First-principles data

We ran HSE06 on r2SCAN geometries on a Ga atom (neighbours O at 1.88, 1.89, 1.93, 1.93 and 2.06 Å; nearest metal Zn at 2.96 Å; 2.49 Å from the defect) at interstitial H (charge +1; as a hydroxyl; nearest metals Ga at 2.3 Å, In at 2.5 Å, Ga at 2.5 Å, Zn at 2.6 Å and Ga at 2.7 Å) in amorphous InGaZnO4 (cooled at 270 K/ps) (remark: such values missed their lab check; a learned potential made the glass; the sign means little, as η is near 1) and found that its ⁷¹Ga quadrupole coupling constant (C_Q) is 16.5 MHz and its EFG asymmetry parameter η is 0.96.